Computed values

Phosphorus at the silicon position complexed with phosphorus at the silicon position in sinoite (Si₂N₂O) (charge +1, spin 1/2, about C1 symmetry, nucleus: P with 1 O at 1.50 Å and 3 N at 1.66 Å, part of the defect, 3.44 Å from the atom with the most spin) was studied in r2SCAN on HSE06 geometries (remark: this charge is never the stable one), where its Voronoi spin population of the atom equals 0.014 electrons.